Computed values

With PBEsol, we obtain for interstitial F in CoSi2 [Fm-3m] (having pushed one Co off its site) (remark: not checked against measurements) a defect formation energy relative to the lowest-energy F site at the Co-rich limit where a native defect becomes spontaneous of 0.00 eV, a defect formation energy relative to the lowest-energy F site at the Si-rich limit where a native defect becomes spontaneous of 0.68 eV and a relative formation energy of F (most stable site = 0) at chemical potentials midway between the two limits of 0.25 eV.